LaV6Sn6 [P6/mmm]; r2SCAN meta-GGA; elastic constant C33: 270.4 GPa; elastic constant C44: 79.90 GPa; Poisson's ratio (Hill average): 0.224; longitudinal speed of sound in a polycrystal: 5.524 km/s; transverse speed of sound in a polycrystal: 3.295 km/s; elastic Debye temperature: 407.4 K
Ti2AgAl3 [Amm2]; r2SCAN meta-GGA; lattice constant a: 4.057 Å; lattice constant b: 3.945 Å; lattice constant c: 12.05 Å
MgLaCuGa2 (100) [I-4m2], 6.4 Å slab; SG4 (remark: doubtful: it includes the strain energy of another functional's geometry); surface energy: 1.3 J/m2
Y6AsN2S2 (110) [C2/m], 5.3 Å slab; SevenNet-0 (machine-learned potential); surface energy: 0.6 J/m2
LiLuNiSn [F-43m], neutral interstitial O atom, calculated in a cell of 32 atoms; r2SCAN meta-GGA; largest shift of a host atom: 0.305 Å
SrSiVBiO8 [P3]; DFT (PBEsol); formation energy: -2.1 eV/atom
La3PtSi3 [P-1], neutral Si vacancy (next to 2 Si), calculated in a cell of 28 atoms; SG4; density of states within about 0.4 eV of the Fermi level: 0.798 states/eV per atom
PdZn8 [I4/mmm], neutral interstitial H atom, 27-atom host supercell, Zn-rich regime; PET-OMat-S (machine-learned potential); formation energy: 0.8 eV
MgSbSe2I (010) [C2/m], 6.1 Å slab; MACE-MPA-0 (machine-learned potential); surface energy: 0.4 J/m2
Ba2YMoO6 [Fm-3m]; SevenNet-l3i5 (machine-learned potential); volume: 15 Å³/atom
YScPd (10-10) [P-62m], 6.1 Å slab; PET-OMAD-S (machine-learned potential); surface energy: 1.2 J/m2
Ti2V2C3 (001) [C2/m], 14.8 Å slab; HSE12s (remark: doubtful: it includes the strain energy of another functional's geometry); surface energy: 2.2 J/m2